DFT-r2SCAN gives a neutral Pt-on-Pd antisite (site 7 of 7) in Pt3Pd13 (Amm2) (32-atom cell) a near-Fermi-level density of states (DOS, window half-width ≈ 0.4 eV) of 1.603 states/eV per atom. WC predicts that a Si atom occupying a Ge lattice site (next to 4 Ge and 4 Sn) in ordered Sn₀.₆Ge₀.₄ (Cm) (25% Si doping) has a near-Fermi-level density of states (DOS, window half-width ≈ 0.4 eV) of 0.449 states/eV per atom. DFT-HSE06 predicts that an Ag atom occupying an Ir lattice site (4-fold site) in La₂Ir₃CuP₄ (C222) (substituted fraction x = 1/9) has a near-Fermi-level density of states (DOS, window half-width ≈ 0.4 eV) of 0.270 states/eV per atom. v2-sregTM gives ordered SrPd₂P₀.₅Sb₁.₅ (P4̄m2) a near-Fermi-level density of states (DOS, window half-width ≈ 0.4 eV) of 0.486 states/eV per atom. DFT-PBEsol gives La substituting for Sr in SrPd2Al (R-3m) (1 in 8) a near-Fermi-level density of states (DOS, window half-width ≈ 0.4 eV) of 0.456 states/eV per atom. DFT-HSE06 predicts that Sr8MgIn2 (Immm) has a near-Fermi-level density of states (DOS, window half-width ≈ 0.4 eV) of 0.664 states/eV per atom. r²SCAN+SOC gives a neutral missing C atom (site 3 of 3) in ordered Hf₀.₆Ti₀.₄C (Immm) (calculated in a cell of 30 atoms) a near-Fermi-level density of states (DOS, window half-width ≈ 0.4 eV) of 0.167 states/eV per atom. DFT-r2SCAN gives a neutral missing Ta atom (next to 2 Ta and 6 W) in Ta₃W₃Mo (R3m) (calculated in a cell of 28 atoms) a near-Fermi-level density of states (DOS, window half-width ≈ 0.4 eV) of 0.655 states/eV per atom. MVS predicts that a neutral F interstitial in Ga3Al3N5As (P3m1) (48-atom cell) has a near-Fermi-level density of states (DOS, window half-width ≈ 0.4 eV) of 0.055 states/eV per atom. DFT-PBEsol gives a neutral missing vanadium atom in Ti₄TaV₃C₄ (R3m) (calculated in a cell of 24 atoms) a near-Fermi-level density of states (DOS, window half-width ≈ 0.4 eV) of 0.694 states/eV per atom. DFT-PBEsol predicts that MgHfAgZn (F4̄3m) (remark: doubtful) has a near-Fermi-level density of states (DOS, window half-width ≈ 0.4 eV) of 0.379 states/eV per atom. DFT-r2SCAN gives ordered Ta₀.₂₅Nb₀.₇₅As₀.₂₅P₀.₇₅ (Cm) a near-Fermi-level density of states (DOS, window half-width ≈ 0.4 eV) of 0.211 states/eV per atom.